Computed values

Crystal & Case & Method & Remark & Enthalpy of reaction at 298 K [eV] \\
\hline
WCl6 (g) + 3 SiH4 (g) = W (s) + 3 SiCl2 (g) + 6 H2 (g) & - & CCSD(T) with measured sublimation enthalpies & - & -0.25 \\
reaction 2 Ni(EtCp)2(g) + 3 Al(CH3)3(g) + 5/2 H2(g) → Ni2Al3(s) + 4 cyclo[C(CHCH3)CHCHCHCH](g) + 9 CH4(g) & - & ωB97M-V with measured sublimation enthalpies and rev-vdW-DF2's formation energy of the solid & this method missed its lab check & -4.93 \\
the reaction NiCp2(g) + SiH3CH3(g) → NiSi(s) + 5/3 CpH(g) + 2/3 CH2CHCCH(g) + 5/3 H2(g) & - & ωB97M(2) with measured sublimation enthalpies and rev-vdW-DF2's formation energy of the solid & the same calculation in ωB97M-V missed its lab check & 1.19 \\
reaction 13 Al(CH3CH(CH2)CH3)3(g) + 3 TiI4(g) → Ti3Al(s) + 12 Al(CH3CH(CH2)CH3)2I(g) + 15/2 CH3CH(CH3)CH3(g) + 15/2 CH3C(CH2)CH3(g) & - & ωB97M-V with measured sublimation enthalpies and rev-vdW-DF2's formation energy of the solid & this method missed its lab check & -4.59 \\
reaction Cu(hfac)(vtms)(g) + 5/2 H2(g) + 4 O2(g) → Cu(s) + vtms(g) + 5 CO2(g) + 6 HF(g) & hfac: hexafluoroacetylacetonate, vtms: vinyltrimethylsilane, SiC5H12 & ωB97M-V with measured sublimation enthalpies & this method missed its lab check & -19.96 \\
reaction Ni(EtCp)2(g) + 14 HCOOH(g) → Ni(s) + 28 CO(g) + 23 H2(g) & - & ωB97M-V with measured sublimation enthalpies & this method missed its lab check & 21.99 \\
reaction Co(Me-amd)2(g) + 2 SiH3N(CH3)2(g) → CoSi2(s) + 2 CH3CHNCH3(g) + 2 CH3NCH2(g) + 2 HCN(g) + 5 H2(g) & Me-amd: N,N'-dimethylacetamidinate & ωB97M(2) with measured sublimation enthalpies and rev-vdW-DF2's formation energy of the solid & the same calculation in ωB97M-V missed its lab check & 3.14 \\
reaction 5 Ti(CH3)Cl3(g) + 18 SiH3N(CH3)2(g) → Ti5Si3(s) + 18 CH3NCH2(g) + 15 SiH3Cl(g) + 11 H2(g) + 5 CH4(g) & - & ωB97M(2) with measured sublimation enthalpies and rev-vdW-DF2's formation energy of the solid & the same calculation in ωB97M-V missed its lab check & 19.52 \\
reaction Ti(CH3)Cl3(g) + 2/3 Si3H8(g) → TiSi2(s) + 2/3 H2(g) + CH4(g) + 3 HCl(g) & - & CCSD(T) with measured sublimation enthalpies and rev-vdW-DF2's formation energy of the solid & - & 0.15 \\
reaction NiCp(NO)(g) + 2 SiH3CH3(g) → NiSi2(s) + 3/4 CpH(g) + 5/8 C2H2(g) + HCN(g) + CO(g) + 41/8 H2(g) & - & CCSD(T) with measured sublimation enthalpies and rev-vdW-DF2's formation energy of the solid & - & 0.78 \\
the reaction 6 [AlH(CH3)2]2(g) + 1/2 [ScCl3]2(g) → Al3Sc(s) + 6 Al(CH3)3(g) + 3 Al(CH3)2Cl(g) + 6 H2(g) & - & ωB97M(2) with measured sublimation enthalpies and rev-vdW-DF2's formation energy of the solid & the same calculation in ωB97M-V missed its lab check & 3.49 \\
reaction Co(tmeda)Cl2(g) + CH3CH2OH(g) → Co(s) + tmeda(g) + CH3CHO(g) + 2 HCl(g) & tmeda: tetramethylethylenediamine & ωB97M-V with measured sublimation enthalpies & this method missed its lab check & 2.07 \\